Calculations on CeEuCuTeSe2 in Cmcm with r²SCAN+rVV10 yield a principal EFG component V<sub>zz</sub> at the Eu site of -8.00 ×10²¹ V/m², a η<sub>Q</sub>(Eu) of 0.02, a magnitude of the Eu quadrupole coupling constant of 175 MHz, a highest Eu NQR frequency of 52.4 MHz, a principal EFG component V<sub>zz</sub> at the Cu site of 1.22 ×10²¹ V/m² and a η<sub>Q</sub>(Cu) of 0.92.

Calculations on K<sub>3</sub>Mg<sub>2</sub>Br<sub>7</sub> in Cmmm with r²SCAN+rVV10 yield a m<sub>e</sub>* (DOS) of 0.40 mₑ, an electron effective density of states (Nc) at room temperature of 6.3e+18 per cm³, an energy distance from the lowest conduction band to the next of 0.46 eV, a hole effective mass m<sub>h</sub>* of 2.0 mₑ, a density of states effective mass of holes of 6.1 mₑ and an effective DOS N<sub>v</sub> (T = 300 K) of 3.8e+20 per cm³.

With r²SCAN, we obtain for CaCoNi in Imma a CIELAB lightness of 82, an a* value of -1, a color parameter b* of 7 and a chroma C* of 7.

Calculations on Bi<sub>2</sub>NpO<sub>6</sub> in Pnnm with r²SCAN yield a magnetic moment per atom of 0.11 μB/atom.